monoclinic HfF4·3H2O [P2_1/c] | r2SCAN+rVV10 | hole mass (at 18° from [101]) 16 m_e | hole mass (along b) 21 m_e | hole mass (at 10° from [10−1]) 45 m_e
tetragonal GdLuCu2O2Te2 [P4mm] | r2SCAN meta-GGA | hole mass (in the ab plane) 0.37 m_e | hole mass (along c) 2.4 m_e